Simulation summary

1. HoNiGe$_{3}$ in Cmmm: DFT (r2SCAN) bulk modulus B 109 GPa